First-principles data

Calculations on rhombohedral MgNi4Mn2Si in #166 with optB88-vdW (remark: doubtful: it includes the strain energy of another functional's geometry) yield a ΔE_f of -0.2 eV per atom. With PET-OMAD-S (machine-learned potential), we obtain for Pb3S2Se in I4/mmm a ΔE_f of -0.5 eV per atom. With MS2, we obtain for orthorhombic ordered HgS0.2Se0.4Te0.4 in #44 a ΔE_f of -0.1 eV per atom. With r²SCAN, we obtain for hexagonal VGaC2 in #186 (remark: doubtful: it includes the strain energy of another functional's geometry) a ΔE_f of 0.3 eV per atom. Calculations on tetragonal Al8Mn4Hf in #139 with MACE-MPA-0 (machine-learned potential) yield a ΔE_f of -0.4 eV per atom. Calculations on hexagonal Ni4SiO7 in #173 with PBE+U yield a ΔE_f of -1.6 eV per atom. Calculations on cubic AlNiCoCu in #216 with GGA-PBE (remark: not the ground state) yield a ΔE_f of -0.2 eV per atom. With PET-OMat-S+D3(BJ) (machine-learned potential), we obtain for Ga4Se3S in R3m a ΔE_f of -0.6 eV per atom. With PET-MAD-S 1.6 (machine-learned potential), we obtain for orthorhombic ordered InP0.4As0.6 in #44 a ΔE_f of -0.4 eV per atom. Calculations on BaC2 in R-3m with WC yield a ΔE_f of 0.1 eV per atom. In experiments on BaC2 (I4/mmm), the formation enthalpy is -74.9 kJ/mol (298.15 K). Calculations on orthorhombic LiHO in #26 with SevenNet-0 (machine-learned potential) yield a ΔE_f of -1.6 eV per atom. As measured, LiHO (tetragonal, P4/nmm) has a formation enthalpy of -487.2 kJ/mol, or -1.683 eV/atom (298 K). Calculations on orthorhombic WTaO4 in #65 with revPBE yield a ΔE_f of -2.1 eV per atom. With LDA, we obtain for rutile CrO2 in P42/mnm (remark: doubtful: it includes the strain energy of another functional's geometry) a ΔE_f of -2.2 eV per atom. Experimentally, it has a formation enthalpy of -598 kJ/mol (298 K). Calculations on monoclinic In4B3P7 in #8 with GGA-PBE yield a ΔE_f of 0.0 eV per atom. Calculations on rhombohedral ordered MgGe0.5Si0.5O3 in #146 with LDA (remark: doubtful: it includes the strain energy of another functional's geometry) yield a ΔE_f of -2.9 eV per atom. Calculations on orthorhombic TaBiSe4 in #65 with GGA-PBE yield a ΔE_f of -0.3 eV per atom.